Calculated properties

| Crystal | Symmetry | Theory | Result |
|---|---|---|---|
| H4La2Po | R-3m | r2SCAN shifted to the HSE06 gap+SOC | refractive index at 589 nm (E ⊥ c) 3.34; nc(589 nm) 3.42 |
| CsTiVF6 | Imma | hybrid DFT (HSE06) | theoretical band gap 1.71 eV |
| GePtSb | P21/c | DFT (r2SCAN) | 450 nm reflectance 57 %; 550 nm reflectance 54 %; 633 nm reflectance 50 %; 650 nm reflectance 50 % |
| Ge4Pd4Y3 | Immm | DFT (r2SCAN) | ε2 at 3 eV excluding the intraband (Drude) term 16; ε2 at 5 eV excluding the intraband (Drude) term 7.1 |